TiCu2PbS4 (space group No. 152) by HSE06 => atomic volume 22 Å3/atom
YB2C2 (space group No. 127), (112) slab by r2SCAN => electron work function 2.6 eV
La2BeAl2O7 (space group P-421m), (211) surface by r2SCAN => γ_surf 1.3 J m-2
Tl3Ba5O (space group No. 129) by r2SCAN => calculated density 6.55 g/cc, signed distance to the hull of all other phases (positive above) 56 meV per atom, crystal binding energy relative to isolated atoms 3.09 eV atom⁻¹, DOS(EF) 0.18 per eV per atom
Cs3Bi2Ta3O12 (space group R-3m) by r2SCAN => calculated density 6.28 g/cc, signed distance to the hull of all other phases (positive above) 50 meV per atom, crystal binding energy relative to isolated atoms 5.64 eV atom⁻¹
AgPS3 (space group No. 12), P-site Si (Si(P)) by r2SCAN+rVV10, against HSE06's band edges => dopant acceptor level above the VBM 0.19 eV, min(ET − EV, EC − ET) for the deepest defect level 0.19 eV
Sb2SiO5 (space group P21) by r2SCAN => heat of formation -2.0 eV atom⁻¹
HfGeSe3 (space group R-3) by r2SCAN => electronic part of the relative permittivity at the r²SCAN level 14.50
V2CN (space group P63/mmc) by a learned potential, on a structure that the potential relaxed and DFT didn't => MLIP-relaxed volume (no DFT relaxation) 8.81 Å3/atom, energy of formation ΔEf from a machine-learned interatomic potential at the geometry optimized with that potential rather than DFT -0.796 eV atom⁻¹, MLIP energy above competing phases (MLIP-relaxed structure, no DFT relaxation) 67 meV per atom
Nb2Ba2O5N (space group No. 6) by r2SCAN => calculated density 6.63 g/cc, signed distance to the hull of all other phases (positive above) -8 meV per atom, crystal binding energy relative to isolated atoms 6.44 eV atom⁻¹, DOS(EF) 0.19 per eV per atom
ordered Ba0.5Sr0.5Hf0.25Zr0.75O3 (space group No. 4) by r2SCAN => heat of formation -3.6 eV atom⁻¹
CrTi3C4 (space group No. 12) by r2SCAN => calculated density 5.17 g/cc, crystal binding energy relative to isolated atoms 6.69 eV atom⁻¹, DOS(EF) 0.257 per eV per atom
Ni12Si3As (space group No. 229) by r2SCAN => shear modulus G 111 GPa, elastic modulus 288 GPa
Al2Ni6Nb3 (space group No. 229), (100) slab, nonmagnetic calculation by r2SCAN => γ_surf 2.5 J m-2
Co4SiSb2 (space group P63/mmc) by r2SCAN => atomic volume 14 Å3/atom
Ba6La3Cu6Ta3O25 (space group Pmm2) by r2SCAN => mass loss as O2 in the first decomposition step 0.6 %
WLi2O4 (space group No. 2) by r2SCAN => heat of formation -2.4 eV atom⁻¹ [lab value: WLi2O4 (trigonal, R-3): formation enthalpy = -1604 kJ/mol]
Ir2Nd2O7 (space group No. 227) by r2SCAN => shear modulus G 83 GPa, elastic modulus 220 GPa
hexagonal MnFeP (space group P-62m), elements: metals by r2SCAN => minimum swap energy ΔE_swap over pairs of unlike atoms 0.70 eV
chalcopyrite GaLiTe2 (space group No. 122) by r2SCAN+rVV10 => bulk elastic modulus 31 GPa
WTaCsN4 (space group No. 173) by HSE06 => calculated minimum vertical gap between the valence and conduction bands 2.70 eV
IrNiBa2O6 (space group No. 187) by r2SCAN+U => atomic volume 13 Å3/atom
In2W3O12 (space group P213) by r2SCAN => bulk elastic modulus 43 GPa
Mg3CaO4 (space group No. 194) by r2SCAN => calculated density 3.56 g/cc, signed distance to the hull of all other phases (positive above) 88 meV per atom, crystal binding energy relative to isolated atoms 5.27 eV atom⁻¹
MnSi2 (space group No. 64), dilute-limit As incorporation by r2SCAN => solution energy of As 0.59 eV, heat of solution of arsenic at its solubility limit 0.84 eV, As solute misfit volume ΔV 2.2 Å³, excess of the dissolution enthalpy at saturation over its element-referenced value 0.25 eV
GeSe (space group No. 59) by r2SCAN+rVV10 => calculated density 4.74 g/cc, signed distance to the hull of all other phases (positive above) 48 meV per atom, crystal binding energy relative to isolated atoms 3.58 eV atom⁻¹ [lab value: GeSe (Pnma): density = 5.6 g/cm³, cohesive energy = 642 kJ/mol (heats of formation)]
MgCaTeSe (space group No. 160) by r2SCAN+rVV10 => calculated band gap Eg 2.2 eV
PtPdOs3Ru5 (space group No. 6), (001) slab by r2SCAN (remark: on the Pd side of (001), with the saddle 0.01 eV below the gas) => activation barrier Ea for dissociative adsorption of H2(g) calculated with the r2SCAN functional 0 eV
AuReN2 (space group P63/mmc), interstitial H by r2SCAN => binding energy for single-H insertion -1.05 eV, volume occupied by a single inserted H atom 3.4 Å³, net cell magnetic moment change ΔM for one added H atom 0.00 μB
AlSiTe3 (space group No. 162), (10-13) slab by r2SCAN+D4 => γ_surf 0.2 J m-2
Pd2Rb2S3 (space group No. 69) by r2SCAN+rVV10 => shear modulus G 13 GPa, elastic modulus 35 GPa
Al4Pd2Li (space group No. 166) by r2SCAN => shear modulus G 53 GPa, elastic modulus 137 GPa